{"formula": "L12 La3In(111) slab", "sg": "Pm-3m", "case": "t_film = 5.9 Å", "xc": "GGA-PBE", "mean distance to the nearest neighbour [Å]": 3.346, "distance between the film's outermost nuclei [Å]": 2.845, "shortest distance between two atoms [Å]": 3.346}
{"formula": "B2 ScAg", "sg": "Pm-3m", "case": "(110) surface, 4.9 Å film", "xc": "GGA-PBE", "mean distance to the nearest neighbour [Å]": 2.813, "distance between the film's outermost nuclei [Å]": 2.316, "shortest distance between two atoms [Å]": 2.813}
{"formula": "tetragonal lead tin oxide PbSnO2", "sg": "P4/nmm", "case": "free-standing 2D crystal, number of layers: 1", "xc": "PBE+D3(BJ)", "mean distance to the nearest neighbour [Å]": 2.280, "height between the outermost atoms [Å]": 2.390, "lattice constant a [Å]": 3.914}
{"formula": "monoclinic ordered In0.75Ga0.25S", "sg": "Cm", "case": "free-standing 2D crystal, number of layers: 1", "xc": "PBE+D3(BJ)", "mean distance to the nearest neighbour [Å]": 2.460, "height between the outermost atoms [Å]": 5.183, "lattice constant a [Å]": 3.796, "lattice constant b [Å]": 6.595}
{"formula": "rhombohedral intermetallic W3Re(0001) slab", "sg": "R-3m", "case": "t_film = 3.6 Å", "xc": "GGA-PBEsol", "mean distance to the nearest neighbour [Å]": 2.447, "distance between the film's outermost nuclei [Å]": 2.391, "shortest distance between two atoms [Å]": 2.320}
{"formula": "orthorhombic indium gallium aluminum arsenide InGaAlAs3(010) slab", "sg": "Imm2", "case": "t_film = 6.2 Å", "xc": "GGA-PBE", "mean distance to the nearest neighbour [Å]": 2.520, "distance between the film's outermost nuclei [Å]": 4.771, "shortest distance between two atoms [Å]": 2.468}
{"formula": "VAuZn2", "sg": "P4/mmm", "case": "(110) surface, 7.7 Å film", "xc": "GGA-PBEsol", "mean distance to the nearest neighbour [Å]": 2.620, "distance between the film's outermost nuclei [Å]": 6.109, "shortest distance between two atoms [Å]": 2.523}
{"formula": "alpha-ZrSi(010) slab", "sg": "Pnma", "case": "t_film = 5.7 Å", "xc": "GGA-PBE", "mean distance to the nearest neighbour [Å]": 2.553, "distance between the film's outermost nuclei [Å]": 3.957, "shortest distance between two atoms [Å]": 2.419}
{"formula": "B2 TiRu(110) slab", "sg": "Pm-3m", "case": "t_film = 6.5 Å", "xc": "GGA-PBEsol", "mean distance to the nearest neighbour [Å]": 2.594, "distance between the film's outermost nuclei [Å]": 4.303, "shortest distance between two atoms [Å]": 2.551}
{"formula": "B2 ScAl(110) slab", "sg": "Pm-3m", "case": "t_film = 7.1 Å", "xc": "GGA-PBEsol", "mean distance to the nearest neighbour [Å]": 2.897, "distance between the film's outermost nuclei [Å]": 4.875, "shortest distance between two atoms [Å]": 2.897}
{"formula": "orthorhombic silver copper oxide AgCuO4(110) slab", "sg": "Imma", "case": "t_film = 4.1 Å", "xc": "GGA-PBEsol", "mean distance to the nearest neighbour [Å]": 1.783, "distance between the film's outermost nuclei [Å]": 4.420, "shortest distance between two atoms [Å]": 1.395}
{"formula": "orthorhombic Ge1 Ir1 Ni1 Si1(010) slab", "sg": "Pmc2_1", "case": "t_film = 11.8 Å", "xc": "GGA-PBEsol", "mean distance to the nearest neighbour [Å]": 2.335, "distance between the film's outermost nuclei [Å]": 10.68, "shortest distance between two atoms [Å]": 2.281}
{"formula": "monoclinic intermetallic ZrNb(001) slab", "sg": "P2_1/m", "case": "t_film = 17.0 Å", "xc": "GGA-PBEsol", "mean distance to the nearest neighbour [Å]": 2.793, "distance between the film's outermost nuclei [Å]": 15.15, "shortest distance between two atoms [Å]": 2.726}
{"formula": "naquite (FeSi)", "case": "(001) surface, t_film = 11.1 Å", "xc": "GGA-PBEsol", "remark": "doubtful", "mean distance to the nearest neighbour [Å]": 2.281, "distance between the film's outermost nuclei [Å]": 9.585, "shortest distance between two atoms [Å]": 2.264}
{"formula": "Ta", "sg": "Im-3m", "case": "(110) surface, 18.6 Å film", "xc": "GGA-PBEsol", "mean distance to the nearest neighbour [Å]": 2.801, "distance between the film's outermost nuclei [Å]": 16.05, "shortest distance between two atoms [Å]": 2.766}
{"formula": "orthorhombic Ge2 Pb1 Si1(100) slab", "sg": "Pmn2_1", "case": "t_film = 8.4 Å", "xc": "GGA-PBE", "mean distance to the nearest neighbour [Å]": 2.515, "distance between the film's outermost nuclei [Å]": 7.380, "shortest distance between two atoms [Å]": 2.405}